First-principles data

1. O_i close to the Si(001)–HfO2 boundary, 0.6 Å into the Si from interface 2, the lower (001) face of Si against HfO2, bonded to 2 Si at charge 0, bonded to 1 Hf + 1 Si at charge -2, Fermi level at the VBM of Si, against O2 molecules: DFT-r2SCAN (remark: one site in one model; includes a wider rearrangement of the stack; its rebonding leaves an atom further out short of a bond; the defect moves or rebonds away from this site; its depth differs with its charge; not checked against measurements) formation energy (q = -1) -2.61 eV
2. interstitial O near the interfaces of SiO2 on 4H-SiC(0001) and (000-1), 2.2 Å into the 4H-SiC from interface 2, the C face, (000-1), of 4H-SiC against SiO2, bonded to 3 Si at charge +2, bonded to 1 C + 2 Si at charge -2, Fermi level at the VBM of 4H-SiC, against O2 molecules: DFT-HSE06 (remark: one site in one model; includes a wider rearrangement of the stack; the defect moves or rebonds away from this site; its depth differs with its charge; not checked against measurements) formation energy (q = +2) -2.81 eV
3. Al(C5H7O2)(CH3) adsorbed on Al-terminated Ni2Al3(10-11), acac: acetylacetonate: rev-vdW-DF2 (remark: this method missed its lab check) formation energy (reference phases: Al(s), CH4(g), H2O(g), H2(g)) 1.81 eV
4. substitutional Ga on the Si site near the interface of SiO2 on the polar faces of GaN, 3.5 Å into the amorphous SiO2 from interface 1, the Ga face, (0001), of GaN against SiO2, at a site bonded to 4 O, Fermi level at the VBM of GaN, against α-Ga and Si: DFT-HSE06 (remark: one site in one model; a hybrid's energy for a metal is a doubtful reference; not checked against measurements) formation energy (q = 0) 5.96 eV, formation energy (q = -1) 6.49 eV
5. Al-terminated NiAl(100) slab with adsorbed cyclo[C(CHCH2)CCCHCH]: RPBE//rev-vdW-DF2 (remark: the same calculation in rev-vdW-DF2 missed its lab check) formation energy (reference species: CH4(g), H2(g)) 8.47 eV
6. extra O atom at an interstitial site near the amorphous HfO2/amorphous SiO2 interface, 5.3 Å from interface 1 in a-HfO2, bonded to 2 O for q = +2 and to 3 Hf for q = -2, EF at the VBM of a-HfO2, relative to O2 molecules: DFT-r2SCAN (remark: one site in one model; not checked against measurements) formation energy (q = +2) 0.17 eV, formation energy (q = +1) 0.69 eV, formation energy (q = -1) 2.26 eV
7. atomic H adsorbed on Al/Co-terminated CoAl(110) precovered with 3.3 I per nm², 0.91 nm² cell: RPBE//rev-vdW-DF2 (remark: the same calculation in rev-vdW-DF2 missed its lab check on clean surfaces) ΔE_form, H2(g) reference -0.69 eV, weakening of adsorption relative to the clean surface (positive if weaker) -0.09 eV
8. SiHI2 adsorbed on Si-terminated MnP-type RhSi(011) (axes b < a < c) precovered with 4.4 PF3 per nm², 1.58 nm² of surface per periodic cell: RPBE//rev-vdW-DF2 (remark: the same calculation in rev-vdW-DF2 missed its lab check on clean surfaces) reaction energy to form it from the gases HI, SiH4 and H2 0.27 eV
9. O interstitial near where Al2O3 meets the (0001) face of GaN, 3.8 Å into the amorphous Al2O3 from interface 1, the Ga face, (0001), of GaN against Al2O3, bonded to 2 Al + 1 O at charge 0, bonded to 3 Al at charge -2, Fermi level at the VBM of GaN, against O2 molecules: DFT-r2SCAN (remark: one site in one model; not checked against measurements) formation energy (q = 0) 0.50 eV, formation energy (q = -1) 1.07 eV, formation energy (q = -2) 1.53 eV
10. CH at Ni-terminated Ni2Si(100) (δ phase, b < a < c axis convention) precovered by 15.3 Si per nm², 1.05 nm² of surface per periodic cell: RPBE//rev-vdW-DF2 (remark: the same calculation in rev-vdW-DF2 missed its lab check on clean surfaces) formation energy (reference species: CH4(g), H2(g)) 0.91 eV, weakening of adsorption relative to the clean surface (positive if weaker) -1.07 eV
11. F on O's site in amorphous In-Zn oxide (In:Zn = 1:3), at an O site originally bonded to Zn at 1.95 Å, Zn at 1.99 Å, Zn at 2.04 Å, In at 2.08 Å, Fermi level at the conduction band minimum, against ½F2 and ½O2: DFT-HSE06 (remark: a learned potential made the glass; not checked against measurements; one site in one model; may include the glass's own relaxation; includes a lasting rearrangement of the glass) defect formation energy, q = +1 -1.62 eV
12. V_Si near the SiO2/Si0.75Ge0.25(110) interface (Si0.75Ge0.25 pseudomorphic to Si), 8.7 Å into the Si0.75Ge0.25 from interface 1, at a site bonded to 4 Si, Fermi level at the VBM of Si0.75Ge0.25, against Si: DFT-HSE06 (remark: one site in one model; the defect moves or rebonds away from this site; a nearby site is lower; its rebonding leaves an atom further out short of a bond; not converged with the cell's size; not checked against measurements) formation energy (q = -3) 5.96 eV
13. N on O's site near the interface of amorphous SiO2 on amorphous InGaZnO4, 1.3 Å into the amorphous InGaZnO4 from interface 1, at a site bonded to 1 Ga + 2 In, Fermi level at the VBM of amorphous InGaZnO4, against N2 molecules and O2 molecules: HISS (remark: one site in one model; includes a wider rearrangement of the stack; a lower state of another sort isn't counted; not converged with the cell's size; an unsure charge correction; not checked against measurements) formation energy (q = +5) -7.50 eV
14. SiH3SiH2SiH2 adsorbed on Si-terminated CoSi2(111) precovered with 3.6 CO per nm², 1.12 nm² cell: RPBE//rev-vdW-DF2 (remark: the same calculation in rev-vdW-DF2 missed its lab check on clean surfaces) formation energy (reference species: SiH4(g), H2(g)) 0.37 eV
15. SiH2CH3 on Ni/Si-terminated NiSi(111) with preadsorbed acac (1.9 nm⁻²), 1.54 nm² cell, acac: acetylacetonate: r²SCAN+rVV10//rev-vdW-DF2 (remark: the same calculation in rev-vdW-DF2 missed its lab check on clean surfaces) reaction energy to form it from the gases CH4, SiH4 and H2 -0.70 eV
16. SiHI2 adsorbed on Si/Ti-terminated C54-TiSi2(131) (axes a < b < c): optB88-vdW//rev-vdW-DF2 (remark: the same calculation in rev-vdW-DF2 missed its lab check; some starts fell apart, so it may be short-lived) reaction energy to form it from the gases HI, SiH4 and H2 -3.91 eV
17. interstitial Si near the interface of Si4O5N2 on Si(001), 1.2 Å into the Si from interface 1, bonded to 1 N + 1 O + 1 Si at charge +2, bonded to 1 N + 3 Si at charge 0, Fermi level at the VBM of Si, against Si: DFT-HSE06 (remark: one site in one model; not checked against measurements) formation energy (q = +2) 2.29 eV, formation energy (q = +1) 2.72 eV, formation energy (q = 0) 3.02 eV
18. adsorbed H atom on Si-terminated tetragonal MoSi2(112) in the presence of preadsorbed I (5.6 atoms nm⁻²), 1.24 nm² of surface per periodic cell: r²SCAN+rVV10//rev-vdW-DF2 (remark: the same calculation in rev-vdW-DF2 missed its lab check on clean surfaces; the surface itself rearranges; the search may have missed a lower arrangement of the layer) ΔE_form, H2(g) reference -0.30 eV, weakening of adsorption relative to the clean surface (positive if weaker) 0.33 eV
19. CH2OH* on I-precovered Mo(110), 6.2 I nm⁻², 1.12 nm² of surface per periodic cell: optB88-vdW//rev-vdW-DF2 (remark: the same calculation in rev-vdW-DF2 missed its lab check on clean surfaces) reaction energy to form it from the gases CH4, H2O and H2 1.30 eV, weakening of adsorption relative to the clean surface (positive if weaker) 0.82 eV
20. interstitial O in amorphous In-Ga oxide (In:Ga = 2:1), at a site where it rests at charge 0 as a peroxide ion, with O bonded to Ga at 2.14 Å, In at 2.24 Å, In at 2.44 Å, and O bonded to Ga at 2.05 Å, In at 2.23 Å, In at 2.40 Å, In at 2.63 Å, Fermi level at the conduction band minimum, against ½O2: HISS (remark: a learned potential made the glass; not checked against measurements, and a related check on crystals missed; a single hole may be bound too weakly; one site in one model; a lower form of another sort isn't counted) defect formation energy, q = -1 -0.37 eV
21. Cl-doped amorphous Ga-Zn-O (one Cl_O, Ga:Zn = 1:1), O site with bonds to Ga (1.86, 1.87 Å) and Zn (1.93 Å) before defect formation, εF at the CBM, μ = ½E(Cl2) and ½E(O2): DFT-HSE06 (remark: a learned potential made the glass; not checked against measurements; one site in one model; the ion has left its site, so it's more like an interstitial near a neutral vacancy) defect formation energy, q = -1 2.47 eV
22. F-doped amorphous In-Ga-O (one F_O, In:Ga = 1:5), O site, originally CN = 3 with r(O–Ga) = 1.84, 1.84, 1.92 Å, EC − EF = 0, w.r.t. ½F2 and ½O2: DFT-HSE06 (remark: a learned potential made the glass; not checked against measurements; one site in one model; it settled at another place or with other bonds; includes a lasting rearrangement of the glass) defect formation energy, q = +1 0.03 eV
23. SiH2CH3 adsorbed on Si-terminated TaSi2(10-12) precovered with 11.8 Si per nm², 1.53 nm² cell: r²SCAN+rVV10//rev-vdW-DF2 (remark: the same calculation in rev-vdW-DF2 missed its lab check on clean surfaces) reaction energy to form it from the gases CH4, SiH4 and H2 -0.84 eV, weakening of adsorption relative to the clean surface (positive if weaker) 0.06 eV
24. interstitial H near the interface of SiO2 on relaxed Si0.25Ge0.75(001), 1.2 Å into the amorphous SiO2 from interface 2, bonded to 1 Ge at charge +1, bonded to 1 Si at charge -1, Fermi level at the VBM of Si0.25Ge0.75, against H2 molecules: DFT-r2SCAN (remark: one site in one model; not checked against measurements) formation energy (q = +1) 1.21 eV